Computed values

## Be3BaO4 (space group P-62c)
r2SCAN results
lowest optical phonon frequency at Γ (imaginary shown as negative): 88.72 cm⁻¹

## Li2SiO3 (space group Cmc21), -3.6% biaxial strain in the (001) plane
rigid-ion Morse (force field) results
strain energy per atom: 15.07 meV atom⁻¹
⟨σ∥⟩ (tension positive): -7.160 GPa

## WSi3C4 (space group P3m1)
optB88-vdW results
theoretical bandgap: 0.00 eV

## W2Si3C5 (space group R3m), +2% uniaxial strain along [0001]
PET-OMAD-S (machine-learned potential) results
V/N: 11.3 Å³/atom

## hafnium zirconate (space group P-4m2), +3% biaxial strain in the (100) plane
WC results
V/N: 11.5 Å³/atom

## PtPdCo (space group P3m1), on the lattice of CoPdNi
PBE results
DOS within ~0.2 eV of EF: 0.967 states/eV per atom
mean Fermi velocity ⟨vF⟩: 4.126 10⁵ m/s
degree of spin polarisation around EF: -57.99 %
maximum atom-resolved spin moment: 1.886 μ_B
free-carrier plasma energy averaged over all directions: 7.229 eV
free-carrier plasma energy in the ab plane: 7.758 eV

## Pb6HgZnS8 (space group P2/m), on the lattice of Pb6HgZnSe8
PBE results
theoretical bandgap: 0.93 eV

## CoRhFe2 (space group P4/mmm), +2.25% shear strain between [100] and [001]
PBE results
DOS within ~0.2 eV of EF: 0.805 states/eV per atom
mean Fermi velocity ⟨vF⟩: 2.940 10⁵ m/s
degree of spin polarisation around EF: -65.81 %
maximum atom-resolved spin moment: 2.952 μ_B

## Mn2Na4Rb2O5 (space group P4_2/mnm)
PBE+U results
lattice constant a: 6.636 Å
cell parameter along the c axis: 10.65 Å

## InSc2N3 (space group P-3m1)
PBEsol results
elastic modulus C33: 381.1 GPa
elastic modulus C44: 104.8 GPa
ν (Hill average): 0.239
speed of sound (longitudinal, polycrystalline): 7.942 km s⁻¹
polycrystalline transverse sound velocity: 4.653 km s⁻¹
Debye temperature from elastic constants: 675.9 K

## BiPb2ScO6 (space group P4/mmm), on the lattice of ScPb2NbO6
HSE06 results
theoretical bandgap: 1.44 eV

## TiTaO4 (space group Cmmm)
PET-OMat-S (machine-learned potential) results
V/N: 11.5 Å³/atom

## WMo3N4 (space group P-3m1), +1.5% biaxial strain in the (0001) plane
PW91 results
theoretical bandgap: 0.00 eV

## In4GaAlAs6 (space group Cm), at 3 GPa
r2SCAN results
lattice constant a: 18.15 Å
lattice constant b: 4.151 Å
cell parameter along the c axis: 8.301 Å
crystallographic density Dx: 5.486 g/cm3
average nearest-neighbor distance: 2.520 Å
shortest In–neighbor distance in the first coordination shell: 2.586 Å

## AuPtEu2 (space group Fm-3m), +2.4% biaxial strain in the (001) plane
PBEsol results
magnetization M: 3.46 Bohr magnetons per atom

## MnCdO2 (space group R-3m), -2.4% biaxial strain in the (0001) plane
PBE results
lattice constant a: 3.186 Å
cell parameter along the c axis: 16.47 Å
crystallographic density Dx: 6.862 g/cm3
average nearest-neighbor distance: 2.254 Å
shortest Mn–neighbor distance in the first coordination shell: 2.210 Å
longest Mn bond length in the first coordination shell: 2.210 Å

## elemental antimony (space group Pm-3m)
LDA results
DOS within ~0.2 eV of EF: 0.469 states/eV per atom
mean Fermi velocity ⟨vF⟩: 16.30 10⁵ m/s

## cubic lead zirconium oxide (space group Pm-3m), at 2 GPa
HSE06@PBE results
theoretical bandgap: 3.50 eV

## Zn2SSe (space group P63mc), +3% biaxial strain in the (0001) plane, other dimensions held
PBE results
average nearest-neighbor distance: 2.429 Å
shortest S–neighbor distance in the first coordination shell: 2.379 Å
longest S bond length in the first coordination shell: 2.456 Å

## CdSnSeTe (space group R3m)
rVV10 results
crystallographic density Dx: 6.307 g/cm3
average nearest-neighbor distance: 3.005 Å
lattice constant a: 4.353 Å
cell parameter along the c axis: 21.07 Å
avg. NN distance at the Cd site (6 neighbors): 3.008 Å

## HfSnO4 (space group Cmmm), +0.8% biaxial strain in the (100) plane
GW (G0W0 from PBE) results
theoretical minimum direct band gap: 3.575 eV

## Pd2SeTe, nanosheet, on the lattice of Mn2SeTe
PBEsol results
average nearest-neighbor distance: 2.558 Å
thickness between the outermost atoms: 3.793 Å
avg. NN distance at the Pd site (8 neighbors): 2.578 Å

## Zn3Cd2S5 (space group R3m)
PBEsol results
me*: 0.15 m₀

## caesium hexafluorosilicate (space group Fm-3m)
PBEsol results
theoretical minimum direct band gap: 7.236 eV